Simulation summary

Task: estimate the SevenNet-0 (machine-learned potential) result for Ba6O5F (C2/m).
Answer: formation energy -2.6 eV per atom

Task: estimate the MS0 result for LiAgSO4 (I-4) (remark: doubtful: it includes the strain energy of another functional's geometry).
Answer: formation energy -1.5 eV per atom

Task: estimate the LDA result for BaTa2Se5S (Cm) (remark: doubtful: it includes the strain energy of another functional's geometry).
Answer: formation energy -0.9 eV per atom

Task: estimate the r2SCAN+D3(BJ) result for a sheet of TaBSe (R-3m) (1 layer).
Answer: formation energy -0.8 eV per atom

Q: What does PBEsol give for BeAg2SiTeSe3 (P1)?
A: The formation energy is -0.3 eV per atom.

Q: What does r2SCAN+SOC give for YZr2Zn (P4mm) (remark: doubtful: it includes the strain energy of another functional's geometry)?
A: The formation energy is -0.1 eV per atom.

Task: estimate the WC result for KAgO2 (Cmcm) (remark: doubtful: it includes the strain energy of another functional's geometry).
Answer: formation energy -0.7 eV per atom

Q: What does r2SCAN give for TaNbPd6 (P-6m2)?
A: The formation energy is -0.4 eV per atom.

Task: estimate the PET-OMAD-S (machine-learned potential) result for YPd2Au8 (C2/m).
Answer: formation energy -0.3 eV per atom

Q: What does PBEsol give for InAlGaP2As (C2)?
A: The formation energy is -0.4 eV per atom.

Task: estimate the PBEsol result for Cs2AgPbBrCl5 (I4).
Answer: formation energy -1.3 eV per atom

Q: What does PBEsol give for Y4InSe3 (I4/mmm)?
A: The formation energy is -1.5 eV per atom.

Q: What does SevenNet-l3i5 (machine-learned potential) give for alpha-Zn3BPO7?
A: The formation energy is -1.9 eV per atom.

Task: estimate the r2SCAN+SOC result for SrSn2As2 (R-3m) (remark: doubtful: it includes the strain energy of another functional's geometry).
Answer: formation energy -0.6 eV per atom

Q: What does N12 give for ordered LaP0.8As0.2 (Immm) (remark: doubtful: it includes the strain energy of another functional's geometry)?
A: The formation energy is -1.5 eV per atom.

Task: estimate the PBEsol result for Ti4VFe5 (P4/mmm).
Answer: formation energy -0.4 eV per atom

Q: What does BLYP give for YPd2Si (P63/mmc) (remark: doubtful: it includes the strain energy of another functional's geometry)?
A: The formation energy is -0.8 eV per atom.

Task: estimate the r2SCAN result for BiSb2Te4 (R-3m) (remark: doubtful: it includes the strain energy of another functional's geometry).
Answer: formation energy -0.1 eV per atom

Q: What does HSE06+D3(BJ) give for Ca4H2F2BrCl3 (Fmm2)?
A: The formation energy is -2.6 eV per atom.

Task: estimate the SevenNet-0 (machine-learned potential) result for AgCu3 (Imma).
Answer: formation energy 0.1 eV per atom

Task: estimate the PET-OMat-S (machine-learned potential) result for MgBeGe2P4 (I-4).
Answer: formation energy -0.3 eV per atom

Q: What does r2SCAN give for SnHg3S4 (I-42m)?
A: The formation energy is -0.2 eV per atom.

Q: What does r2SCAN+SOC give for Sr2CdSb2 (Cmc2_1) (remark: doubtful: it includes the strain energy of another functional's geometry)?
A: The formation energy is -1.0 eV per atom.

Q: What does SevenNet-l3i5 (machine-learned potential) give for Ti3TaNb2Ru6 (P-3m1)?
A: The formation energy is -0.5 eV per atom.

Q: What does rMS-RPBEl give for AgInHfS3 (Cmcm) (remark: doubtful: it includes the strain energy of another functional's geometry)?
A: The formation energy is -0.8 eV per atom.

Task: estimate the HSE06+D3(BJ) result for CaC12 (P6/mmm) (remark: doubtful: it includes the strain energy of another functional's geometry).
Answer: formation energy 0.0 eV per atom

Task: estimate the PET-OMat-S (machine-learned potential) result for ordered Cd0.25Hg0.75S0.5Se0.25Te0.25 (Amm2).
Answer: formation energy -0.2 eV per atom

Task: estimate the r2SCAN+D3(BJ) result for Cu2HfS3 (P2_1/m).
Answer: formation energy -1.1 eV per atom

Task: estimate the PET-OMAD-S (machine-learned potential) result for ZrNbN2 (P6_3mc).
Answer: formation energy -1.5 eV per atom

Task: estimate the LDA result for Ge3C2 (Imm2) (remark: doubtful: it includes the strain energy of another functional's geometry).
Answer: formation energy 0.5 eV per atom

Q: What does HSE06 give for WTi2SiC4 (Pm)?
A: The formation energy is 0.0 eV per atom.

Task: estimate the HSE06 result for La3BiO3 (C2/m).
Answer: formation energy -2.9 eV per atom